Computed values

1. CaZnSi2N4 (I-4, No. 82): LDA electron effective mass m* 0.38 mₑ
2. GdCu4In (F-43m, No. 216), neutral missing Gd atom, simulation box of 24 atoms: HSE12s (remark: doubtful) largest on-site spin moment 6.936 μ_B
3. Hf5Fe4Pd(110) (P4/mmm, No. 123), slab thickness = 8.7 Å: HSE06 density of electronic states g(E) within roughly 0.2 eV on either side of the Fermi level 0.530 states/eV per atom
4. WTi3Mo2C6 (C2/m), (100) surface, 9.2 Å film: vdW-DF3-opt2 work function φ 4.3 eV
5. SrPd2Sb(100) (Pnma, No. 62), slab thickness = 11.6 Å: r2SCAN density of electronic states g(E) within roughly 0.2 eV on either side of the Fermi level 0.545 states/eV per atom
6. ScHfP2(11-20) (R-3m, No. 166), slab thickness = 12.9 Å: r2SCAN+SOC density of electronic states g(E) within roughly 0.2 eV on either side of the Fermi level 0.430 states/eV per atom
7. TiAl2Cl8 (C2/c, No. 15): DD-RSH-CAM (remark: doubtful) calculated widest gap in the density of states around EF 5.684 eV
8. Sc4SeS2 (R-3m, No. 166), neutral missing Sc atom (3-fold site), 28-atom simulation cell, with respect to the elemental phases: r2SCAN+SOC defect formation enthalpy ΔHf 2.3 eV
9. RbMnVBr6 (P312, No. 149), neutral missing Br atom, simulation box of 27 atoms: r2SCAN+rVV10 (remark: doubtful: the cells may be in different spin or electronic states, so their differences needn't come from the stated change) density of electronic states g(E) within roughly 0.4 eV on either side of the Fermi level 0.210 states/eV per atom
10. BaPd3Ga4 (P4/mmm), Au substituting for Pd (8-fold site), 8.33% Au: HSE06 density of electronic states g(E) within roughly 0.4 eV on either side of the Fermi level 0.363 states/eV per atom
11. La3Te2S (P-3m1, No. 164), Te-site P, 1 out of 8: r2SCAN+SOC (remark: doubtful: it includes the strain energy of another functional's geometry) substitutional energy -0.3 eV
12. 2H-TaSe2 (P6_3/mmc, No. 194), Ta-site Sr, 1 out of 8: r2SCAN+D3(BJ) (remark: doubtful: the cells may differ in a second way, such as a distortion that only some of them made, so their differences needn't come from the stated change) density of electronic states g(E) within roughly 0.4 eV on either side of the Fermi level 0.564 states/eV per atom
13. FeAl5 (I4/mcm, No. 140), Al-site In (2-fold site), 1 out of 40: PBEsol density of electronic states g(E) within roughly 0.4 eV on either side of the Fermi level 0.615 states/eV per atom
14. Co7Ag3 (Amm2): optPBE-vdW (remark: doubtful: it includes the strain energy of another functional's geometry) E_f 0.3 eV atom⁻¹
15. Pb2Sn4ZnHgSe8 (C2/m, No. 12): HSE06 (remark: doubtful: it includes the strain energy of another functional's geometry) E_f -0.4 eV atom⁻¹
16. HfPTe (C2/m, No. 12), neutral missing Te atom, simulation box of 30 atoms: HSE06 density of electronic states g(E) within roughly 0.4 eV on either side of the Fermi level 0.135 states/eV per atom
17. YGaSe2 (R3m, No. 160): MACE-MPA-0 (machine-learned potential) K0 31 GPa
18. K4Cu2SbBi (Amm2), Zn substituting for Cu, 1 in 8: HSE06 (remark: doubtful: it includes the strain energy of another functional's geometry) substitutional energy 0.6 eV
19. Ga3Al3P4As2 (P3m1, No. 156), neutral missing P atom (site 1 of 4), 48-atom simulation cell, with respect to the elemental phases: LDA (remark: doubtful: it includes the strain energy of another functional's geometry) defect formation enthalpy ΔHf 3.3 eV
20. Au3SnSb2(100) (I4/mmm, No. 139), slab thickness = 4.0 Å: r2SCAN+SOC (remark: doubtful: it includes the strain energy of another functional's geometry) surface energy per unit area 0.5 J/m²
21. Zr4NbGa3(101) (I4/mcm, No. 140), slab thickness = 4.7 Å: HSE06 density of electronic states g(E) within roughly 0.2 eV on either side of the Fermi level 0.637 states/eV per atom
22. Y2BiSbO8(010) (Cmmm, No. 65), slab thickness = 3.6 Å: SevenNet-0 (machine-learned potential) surface energy per unit area 0.8 J/m²
23. Ir2PdNi(11-20) (R-3m, No. 166), slab thickness = 8.1 Å: r2SCAN mean nearest-neighbor separation 2.541 Å, distance between the top and bottom atomic planes of the slab 6.953 Å, minimum nearest-neighbour distance 2.468 Å
24. CaRhNiSi2 (I-4m2, No. 119): PBEsol (remark: without LO-TO splitting) highest optical phonon frequency at Γ 394 1/cm
25. TaPt2(001) (I4/mmm, No. 139), slab thickness = 8.4 Å: LDA density of electronic states g(E) within roughly 0.2 eV on either side of the Fermi level 0.780 states/eV per atom
26. Sc3C2 (R-3c), Ti substituting for Sc, 1 in 18: r2SCAN substitutional energy 0.0 eV
27. BaRuPtO6(11-20) (P312, No. 149), slab thickness = 7.9 Å: r2SCAN mean nearest-neighbor separation 1.927 Å, distance between the top and bottom atomic planes of the slab 7.671 Å, minimum nearest-neighbour distance 1.696 Å
28. Na2NiO2 (Immm, No. 71), (100) biaxial strain ε∥ = -0.5%, ordered-cell indexing: PBEsol lattice constant a 2.839 Å, length of lattice vector b 4.542 Å, c 9.367 Å
29. Sc4CP2(100) (Pbam, No. 55), slab thickness = 12.9 Å: SCAN+rVV10 work function φ 3.8 eV
30. Ti3Pt (Pm-3n): SG4 density of electronic states g(E) within roughly 0.4 eV on either side of the Fermi level 1.212 states/eV per atom
31. USbS (P4/nmm), (100) surface, 10.0 Å film: PBEsol density of electronic states g(E) within roughly 0.2 eV on either side of the Fermi level 1.793 states/eV per atom, spin polarization near the Fermi level 86.94 %, largest on-site spin moment 1.970 μ_B
32. NbMnCoGa, (110) thin film, thickness t ≈ 10 Å: optB86b-vdW magnetic moment 0.4 μ_B/atom